DFT results

cubic In2Cu (Fm-3m) | linear response in PBEsol | electron-phonon mass enhancement parameter λ 0.31
cubic Al7Li (Fm-3m) | linear response in PBEsol | electron-phonon mass enhancement parameter λ 0.42
hexagonal Re3Ta3Si2B (P-62m) | linear response in PBEsol | electron-phonon mass enhancement parameter λ 0.60
KNa3Ra2 (P63/mmc) | linear response in PBEsol | electron-phonon mass enhancement parameter λ 0.23